Computed values

monoclinic SnSiGe2Se8 (C2) / BEEF-vdW / formation enthalpy: -0.31 eV/atom